formula & space group & case & experiment & theory & remark & result \\
\hline
LaPt4B & P6/mmm & - & - & r²SCAN & - & density ρ 15.39 g/cm^3; energy relative to competing phases 3 meV atom⁻¹; cohesive energy 6.36 eV atom⁻¹; N(E_F) 0.28 per eV per atom \\
CoTc3 (10-10) & P6_3/mmc & - & - & r²SCAN & - & specific surface energy 2.72 J m-2 \\
BiCaPd & Pnma & - & - & r²SCAN & - & compression modulus 66 GPa \\
Mg5NbRh6 & P-3m1 & element: Rh & - & r2SCAN, initial state alone & - & average rhodium 3d5/2 XPS binding energy (initial-state estimate) 306.19 eV; site-to-site spread (max − min) of Rh 3d5/2 binding energies in the initial-state approximation 0.93 eV \\
alpha-AgSbS2 & C2/c & - & AgSbS2 (phase not stated): formation enthalpy -103 kJ/mol, or -0.267 eV/atom (298 K, EMF) & r2SCAN+rVV10 & - & enthalpy of formation -0.26 eV atom⁻¹ \\
HgMgP4Si2 & I-4 & Cu at an interstitial site & - & the study of a defect (r2SCAN, against HSE06's band edges) & - & defect formation energy at mid-gap under the most favorable growth conditions 1.63 eV; interstitial E_f at E_F = E_g/2 (elemental chemical potential) 0.93 eV \\
Cs2O2Pb & P-1 & - & - & HSE & - & enthalpy of formation -1.18 eV atom⁻¹ \\
Au4CdPd7 & P-1 & - & - & r²SCAN & - & compression modulus 164 GPa \\
Al3C3Sc & P6_3/mmc & - & - & r²SCAN & - & net magnetic moment μ 0.00 Bohr magnetons per atom \\
MoNb3 (310) & Pm-3n & - & - & r²SCAN & - & work function Φ 3.97 eV \\
Li4Pt3Si & R32 & neutral missing Pt atom, Pt-rich & - & r²SCAN & - & formation energy E_f 2.17 eV \\
Ga4La3 (11-20) & R-3 & - & - & r²SCAN & - & specific surface energy 0.84 J m-2 \\
AgAlMg2Te4 & I-42m & Sb incorporated on the Te sublattice & - & the study of a defect (r2SCAN+rVV10, against HSE06's band edges, with one trapped carrier's self-interaction removed) & - & defect formation energy at mid-gap under the most favorable growth conditions 1.24 eV \\
NiTe2V & Pmna & - & - & r2SCAN+rVV10 & - & stabilisation energy of non-collinear magnetic order with respect to the lowest-energy collinear order 0.0 meV per magnetic atom; noncollinear stabilization energy with the crystal structure held fixed 0.0 meV per magnetic atom; energy gain of noncoplanar order over the lowest coplanar or collinear state 0.0 meV per magnetic atom; energy gain of the lowest magnetic state found (collinear or noncollinear) over the trial's own order 0.0 meV per magnetic atom; net magnetization per magnetic atom after relaxation of the spin directions 0.00 μ_B; magnetization allowing for noncollinear spins 0.00 T \\
Fe2Ni5Zr2 & C2/m & - & - & r²SCAN & - & enthalpy of formation -0.32 eV atom⁻¹ \\
beta-Mn2O7V2 & C2/m & - & - & r2SCAN+U+rVV10 & - & enthalpy of formation -2.31 eV atom⁻¹ \\
ThTa2O7 & Imma & - & - & r²SCAN & - & density ρ 8.50 g/cm^3; energy relative to competing phases 107 meV atom⁻¹; cohesive energy 7.51 eV atom⁻¹ \\
HfMoNb2 & Fm-3m & - & - & r²SCAN & - & enthalpy of formation 0.06 eV atom⁻¹ \\
GaPt5Si & P4/mmm & - & - & r²SCAN & - & density ρ 16.76 g/cm^3; cohesive energy 5.71 eV atom⁻¹; N(E_F) 0.45 per eV per atom \\
zincblende MgSe & F-43m & - & - & derived from r2SCAN, and from the RPA on the lowest face (on RPBE's orbitals, with r2SCAN's relaxation) & - & Griffith fracture toughness K_Ic from the RPA surface energy 0.237 MPa √m \\
CuHo2KSe4 & Cmcm & - & - & HSE & 4f levels left out & theoretical minimum direct band gap 1.94 eV; theoretical SOC-corrected band gap 1.69 eV \\
ZrS3 & P21/m & (001) surface & - & the study of adsorption in HSE06+D4 (starting from r2SCAN+rVV10's structures) & - & adsorption energy ΔE_H calculated with HSE06+D4 1.08 eV \\
GeSiZr3 (311) & Cmmm & - & - & r²SCAN & - & specific surface energy 1.89 J m-2 \\
Pb2Se3Tl (103) & Immm & - & - & r2SCAN+rVV10 & - & specific surface energy 0.37 J m-2 \\
Ge2Mg5Sr & Immm & - & - & r²SCAN & - & density ρ 3.15 g/cm^3; energy relative to competing phases 43 meV atom⁻¹; cohesive energy 2.59 eV atom⁻¹; N(E_F) 0.28 per eV per atom \\
In3S6Sc & R3 & - & - & derived from HSE06, and from the study of doping limits (r2SCAN, against HSE06's band edges) & - & separation of the n-type and p-type Fermi-level pinning energies 1.73 eV \\
AlNOZn (010) & Pca2_1 & - & - & HSE06, as a correction to r2SCAN+rVV10 & - & ionization energy (HSE06) 6.40 eV; EA (HSE06, most stable surface) 2.70 eV \\
UNiOs2 & P4/mmm & - & - & r²SCAN & - & net magnetic moment μ 0.00 Bohr magnetons per atom \\
Ca2ZrN2 & P-3m1 & - & - & r2SCAN+rVV10 & - & volume per atom 17.2 Å³ per atom \\
C2SeU2 & C2/c & - & - & r2SCAN+rVV10 & - & compression modulus 92 GPa \\
In7O32OsV8 & C2/m & - & - & r²SCAN & - & enthalpy of formation -2.21 eV atom⁻¹ \\
Mg3TiV16O36 & P1 & - & - & r2SCAN+U & - & enthalpy of formation -2.51 eV atom⁻¹ \\